Computed values

Formula; System; Method; Remark; Vertical emission energy if radiative (hole capture at charge 0) [eV]
monoclinic HfO₂; Br(O) defect, O site type: 3 × Hf at mean 2.08 Å, spin polarization 0 μB at q = +1 and 1 μB at q = 0; HSE06; "the host also self-traps holes; such energies were too low in their lab check"; 4.30